A (010) slab of Al2 Mo1 Ti1 (space group Imm2) (t<sub>film</sub> = 8.4 Å) was studied in optB88-vdW, where its density of electronic states g(E) within roughly 0.2 eV on either side of the Fermi level equals 0.733 states/eV per atom.
A (110) slab of Cu1 Ru1 Zn2 (space group Fm-3m) (t<sub>film</sub> = 4.2 Å) was studied in rev-vdW-DF2, where its density of electronic states g(E) within roughly 0.2 eV on either side of the Fermi level equals 0.690 states/eV per atom.